First-principles data

| compound | case | method | remark | result |
|---|---|---|---|---|
| interstitial F in amorphous InGaZnO4 of low density (4.75 g/cm³) | Fermi level at the conduction band minimum, against ½F2 | HSE06 (relaxed in HSE06) | a learned potential made the glass; not checked against measurements | standard deviation of the formation energy over sites, charge state -1 0.23 eV |
| N on O's site in amorphous In-Zn oxide (In:Zn = 1:1) | Fermi level at the conduction band minimum, against ½N2 and ½O2 | HSE | a learned potential made the glass; not checked against measurements, and a related check on crystals missed; a single hole may be bound too weakly | standard deviation of the formation energy over sites, charge state 0 0.26 eV |